DFT results

cubic Ti-W-Re compound TiW3Re4 [#229]
functional: r2SCAN
calculated band gap Eg: 0.00 eV

tetragonal ZrTiRu2Ir2Al2 [#115]
functional: HSE06
calculated band gap Eg: 0.81 eV

triclinic La4As2O4S5 [#1]
functional: DD-RSH-CAM with spin-orbit coupling
calculated band gap Eg: 2.28 eV

tetragonal beryllium palladium selenide (Be2PdSe3) [#131]
functional: HSE06
calculated band gap Eg: 1.78 eV

hexagonal Mg3BeGa4Mo3O16 [#186], without spin polarization
functional: HSE06
calculated band gap Eg: 3.15 eV

Tl2O [R-3m], start: r²SCAN
functional: GW (G0W0 from r2SCAN)
calculated band gap Eg: 1.19 eV

K3Lu(AsO4)2 [P-3m1]
functional: HSE06
calculated band gap Eg: 5.85 eV

triclinic Hg3CdGa2S2Cl6 [#2]
functional: HSEsol
calculated band gap Eg: 3.02 eV

orthorhombic lithium metasilicate [#36]
functional: GW (G0W0 from r2SCAN)
calculated band gap Eg: 8.98 eV

orthorhombic Re-Ni-Os compound Re5NiOs4 [#51]
functional: r2SCAN
calculated band gap Eg: 0.00 eV

orthorhombic calcium zirconium oxide (Ca3Zr2O7) [#63]
functional: r2SCAN+rVV10
calculated band gap Eg: 4.05 eV

monoclinic ZrTeSe2 [#11]
functional: HSE06
calculated band gap Eg: 0.12 eV

triclinic sodium molybdenum oxide (NaMo2O4) [#2]
functional: HSE06
calculated band gap Eg: 0.84 eV

trigonal hafnium aluminum carbide (HfAl4C4) [#164]
functional: HSE06
calculated band gap Eg: 0.45 eV

monoclinic lithium barium niobium nitride (Li3Ba2NbN4) [#15]
functional: HSE06
calculated band gap Eg: 3.43 eV

rhombohedral tungsten nitride (W3N2) [#166]
functional: vdW-DF-cx
calculated band gap Eg: 0.00 eV